First-principles data

compound & symmetry & functional & remark & conduction-band effective mass [m_e] \\
\hline
cubic Cs2 H6 Si1 & Fm$\bar{3}$m & GGA-PBEsol & - & 0.43 \\
K3NaS2 & P-4m2 & GGA-PBEsol & - & 0.34 \\
tetragonal Cs2 H2 Pd1 & I4/mmm & sX-LDA & - & 0.35 \\
orthorhombic Cl1 H4 Rb5 & Immm & SOGGA & - & 0.57 \\
triclinic Al2 O11 Sn4 & P$\bar{1}$ & SCAN+rVV10 & - & 0.28 \\
orthorhombic Hf2 N2 Se1 & Immm & GGA-PBEsol & doubtful & 0.40 \\
orthorhombic K2 Pt1 Se2 & Cmc2$_{1}$ & GGA-PBEsol & - & 0.60 \\
trigonal S1 Se5 Sn2 Zr1 & P3m1 & rVV10 & doubtful: the gap is so narrow that the bands may be inverted & 0.44 \\
MgMoTeO6 & P312 & GGA-PBEsol & doubtful & 1.61 \\
rhombohedral Mg5 Se3 Te2 & R3m & DFT-LDA & - & 0.18 \\
orthorhombic Ba6 Se5 Te3 Zr1 & Fmm2 & GGA-PBEsol & - & 0.57 \\
Rb2TaSCl5 & I4mm & GGA-PBEsol & doubtful & 1.52 \\
monoclinic Ag2 S3 Ti1 & Cc & DFT-LDA & - & 1.01 \\
Li4ZnN2 & R-3m & TM & - & 0.65 \\
NaAu3ZrSe4 & P-43m & r2SCAN meta-GGA & - & 0.10 \\
orthorhombic Mg1 S4 Sr1 & I222 & r2SCAN+D3(BJ)-ATM & - & 0.52 \\
monoclinic Cl6 Mg1 Zn2 & C2/m & r2SCAN+D3(BJ) & - & 0.47 \\
orthorhombic Bi2 Nb1 O10 Ta1 & Amm2 & r2SCAN+D3(BJ) & - & 0.99 \\
trigonal Li1 Na1 Te2 Zn1 & P3m1 & MVS & - & 0.20 \\
K4Ca2Cd2BiSb3 & Fmm2 & DFT-LDA & - & 0.10 \\
tetragonal K2 Na4 Rb2 S1 Se3 & I4mm & optB88-vdW & - & 0.25 \\
monoclinic Au1 I4 K5 & C2/m & GGA-PBEsol & - & 0.92 \\
monoclinic In2 S1 Se2 & Cm & r2SCAN meta-GGA & - & 0.17 \\
orthorhombic As4 Ca1 K2 Rb2 Sr3 & Fmm2 & r2SCAN meta-GGA & - & 0.25 \\
CsMgCuSe2 & Cmme & r2SCAN meta-GGA & - & 0.40 \\
triclinic Cd1 N12 Zn1 & P1 & GGA-PBEsol & - & 1.16 \\
rhombohedral Hf1 O3 Sn1 & R3m & LAK & - & 0.41 \\
Ba2ZnO2Cl2 & C2/m & r2SCAN meta-GGA & - & 0.47 \\
rhombohedral Ca1 Mg1 Te2 & R$\bar{3}$m & WC & - & 0.32 \\
orthorhombic Cd1 Cs1 Cu1 Se2 & Cmme & r2SCAN meta-GGA & - & 0.29 \\
Ca4BiTe2Cl & I4/mmm & BLYP & doubtful & 0.41 \\
rhombohedral Bi2 Ca1 O6 Sn1 & R3 & r2SCAN meta-GGA & - & 0.93 \\